When SnGe$_{2}$SSe$_{2}$ [P3m1] is calculated with PET-OMat-S (machine-learned potential), the formation enthalpy is -0.3 eV/atom.